compound; case; functional; remark; H dissociation energy to interstitial H 4.7 Å into a-InGaZnO4, E_F at mid-gap of a-InGaZnO4 [eV]
V_Ga decorated with H near the a-Al2O3/a-InGaZnO4 interface; depth in a-InGaZnO4 = 2.2 Å, relative to interface 1; r2SCAN; "one site in one model; an unsure charge correction; the passivant doesn't stay bonded at the defect; includes a wider rearrangement of the stack; not checked against measurements"; 0.29